First-principles data

When BaAg2SiF8 (P2/m) is calculated with r²SCAN, the average Bader volume of Ag is 20.9 Å^3, the average Bader volume of Ba is 24.7 Å^3, the average Bader volume of Si is 2.3 Å^3 and the average Bader volume of F is 13.6 Å^3.
We ran r²SCAN on MnCu4 (I4/m) and found that its average Bader volume of Mn is 11.1 Å^3 and its average Bader volume of Cu is 12.3 Å^3.
We ran r²SCAN on YMn6Ge6 (P6/mmm) and found that its average Bader volume of Y is 13.9 Å^3, its average Bader volume of Mn is 11.8 Å^3 and its average Bader volume of Ge is 17.4 Å^3.
When Sc5Al2As (I4/mcm) is calculated with r²SCAN, the average Bader volume of Sc is 14.1 Å^3, the average Bader volume of Al is 30.6 Å^3 and the average Bader volume of As is 32.7 Å^3.
We ran r²SCAN on Ba4SrPd2 (Ima2) and found that its average Bader volume of Ba is 42.9 Å^3, its average Bader volume of Sr is 53.2 Å^3 and its average Bader volume of Pd is 46.6 Å^3.
We ran r²SCAN on LaLuO2 (R-3m) and found that its average Bader volume of La is 22.9 Å^3, its average Bader volume of Lu is 12.1 Å^3 and its average Bader volume of O is 12.6 Å^3.
When LaMn6Sn4Ge2 (P6/mmm) is calculated with r²SCAN, the average Bader volume of La is 21.4 Å^3, the average Bader volume of Mn is 14.3 Å^3, the average Bader volume of Sn is 25.3 Å^3 and the average Bader volume of Ge is 21.8 Å^3.
When Zr3PtS (Cmcm) is calculated with r²SCAN, the average Bader volume of Zr is 16.1 Å^3, the average Bader volume of Pt is 29.6 Å^3 and the average Bader volume of S is 21.1 Å^3.